Calculated properties

| Crystal | Symmetry | Case | Functional | Remark | Surface energy per unit area [J m-2] |
|---|---|---|---|---|---|
| rhombohedral Ce₂Th₃N₆H₂(0001) surface | R3̄m, rhombohedral | - | r2SCAN+rVV10 | - | 0.68 |
| orthorhombic NaIn₂Cl₃(111) surface | Cmmm, orthorhombic | - | r2SCAN+rVV10 | - | 0.17 |
| tetragonal NaHf₄Tc₃Au₂(001) surface | P4/mmm, tetragonal | - | r2SCAN meta-GGA | - | 0.57 |
| hexagonal CaZnSi(101̄2) surface | P6₃/mmc, hexagonal | - | r2SCAN meta-GGA | - | 1.06 |
| tetragonal CsYBe₄N₄(001) surface | P4/nbm, tetragonal | different surface termination | r2SCAN+rVV10 | may be polar | 1.01 |
| tetragonal BaIr₂Ga₂(001) surface | I4/mmm, tetragonal | different surface termination | r2SCAN meta-GGA | - | 1.00 |
| cubic NiSe₂(100) surface | - | - | r2SCAN+rVV10 | - | 0.64 |
| La5Tl2 | I4/mmm | (001) surface | GGA-PBE | - | 0.55 |
| trigonal TlScS₂(0001) surface | P3̄m1, trigonal | - | r2SCAN+rVV10 | - | 0.30 |
| cubic MgPt₆Ag(111) surface | Fm3̄m, cubic | - | GGA-PBE | - | 1.31 |
| tetragonal CsRh₂Pb₆(001) surface | P4/mbm, tetragonal | different surface termination | GGA-PBE | - | 0.27 |
| Hf3P2 | Pnma | (111) surface | r2SCAN meta-GGA | - | 1.90 |
| hexagonal CsCaP(101̄1) surface | P6₃/mmc, hexagonal | - | r2SCAN+rVV10 | - | 0.11 |
| KNi2As2 | C2/m | (11-2) surface, no spin | r2SCAN meta-GGA | - | 0.50 |
| tetragonal Y₂Tc(110) surface | I4/mcm, tetragonal | - | GGA-PBE | perhaps lowered by a distortion | 0.99 |
| Ca2Sb | I4/mmm | (101) surface | GGA-PBE | - | 0.59 |
| hexagonal SrCuSb(101̄0) surface | P6₃/mmc, hexagonal | - | r2SCAN meta-GGA | - | 0.73 |
| B2 YAg(111) surface | - | - | r2SCAN meta-GGA | - | 1.18 |
| hcp Y | P63/mmc | (11-20) surface | r2SCAN meta-GGA | - | 1.08 |
| tetragonal LaNi₂B₂(112) surface | I4/mmm, tetragonal | ISPIN = 1 | r2SCAN meta-GGA | - | 1.60 |
| orthorhombic TiIrGe(111) surface | Pnma, orthorhombic | - | r2SCAN meta-GGA | - | 1.88 |
| hexagonal LiGaGe(112̄0) surface | P6₃mc, hexagonal | - | GGA-PBE | - | 0.64 |
| rhombohedral YZnAsO(0001) surface | R3̄m, rhombohedral | - | r2SCAN meta-GGA | - | 0.53 |
| TcRh | P-6m2 | (10-12) surface | r2SCAN+rVV10 | - | 3.47 |
| MgHg | Pm-3m | (211) surface | GGA-PBE | - | 0.56 |
| pyrite-type ZnO₂(100) surface | - | - | r2SCAN+rVV10 | - | 1.01 |
| hexagonal LaPdGe(0001) surface | P6₃/mmc, hexagonal | - | r2SCAN meta-GGA | - | 1.30 |
| SrPd2As2 | P4/mmm | (001) surface | r2SCAN meta-GGA | - | 0.67 |
| hexagonal BaPtP(112̄0) surface | P6̄m2, hexagonal | - | r2SCAN meta-GGA | - | 0.79 |
| hexagonal ThTe(213̄0) surface | P6̄m2, hexagonal | - | r2SCAN+rVV10 | - | 1.14 |
| cubic ZrAu₂Zn(331) surface | Fm3̄m, cubic | - | r2SCAN meta-GGA | - | 1.38 |
| La3Ac | Pm-3m | (111) surface | GGA-PBE | - | 0.66 |